DFT results

MoMn3Ni12 (space group Im-3m) | r²SCAN | mass density: 8.87 g cm⁻³ | energy relative to competing phases: 16 meV per atom | cohesive energy: 4.60 eV/atom | DOS at E_F: 0.72 per eV per atom